{"formula": "V₂WFe₄Ga", "sg": "Pmmm", "xc": "r2SCAN meta-GGA", "remark": "doubtful", "mean distance from W to its 8 nearest neighbours [Å]": 2.579}
{"formula": "Mo₂W₆Cr", "sg": "Immm", "xc": "r2SCAN meta-GGA", "mean distance from W to its 8 nearest neighbours [Å]": 2.719}
{"formula": "Hf₆ReW₂Pt₃", "sg": "Cmmm", "xc": "r2SCAN meta-GGA", "mean distance from W to its 8 nearest neighbours [Å]": 2.837}